Simulation summary

At the DD-PBE0 on HSE06 geometries level, Zr_Hf-O_i in orthorhombic HfO2 [#29] (charge +1, spin 1/2, about C1 symmetry, nucleus: Hf with 7 O at 2.03 to 2.25 Å, 4.56 Å from the atom with the most spin) (remark: this charge is never the stable one; the electron may be partly the host's own) shows a site spin magnetisation (Voronoi-cell integration) of 0.002 electrons.
According to PBEsol on HSE06 geometries, Fe_Si in beta-SiC (3C polytype, charge +2, spin 1, about Td symmetry, nucleus: Si with 4 C at 1.88 to 1.89 Å, 5.34 Å from the atom with the most spin, mean of 12 alike) (remark: may be spin-contaminated) has a site spin magnetisation (Voronoi-cell integration) of 0.000 electrons.